Computed values

Q: What does r²SCAN give for Cu substituting for Si at the Σ5 (310)[001] symmetric tilt grain boundary in diamond-cubic Si (substituting for Si 1.0 Å from the boundary plane, charge 0, one solute atom per 0.94 nm²) (remark: not checked against measurements)?
A: The segregation energy from substitutional solution in bulk silicon (negative when the solute is bound) is -0.26 eV.